Calculated properties

adsorbate-free (111) surface of CoSi$_{2}$ with Si/Co/Si as its top three atomic layers, surface Co atom (bonded to 7 Si, and to Cl of the adsorbate; 0.5 Å below the adsorbate-free surface's top heavy atom; one of 2 alike) beside reacted SOCl2 (split into OS (on Co and Si) and 2 × Cl (on Co and Si)), coverage 0.91 per nm²; r2SCAN+rVV10 (remark: other products may be lower); min. Co-Si bond distance 2.29 Å; longest Co–Si bond length 2.38 Å; r(Co_surf–Cl_ads) 2.42 Å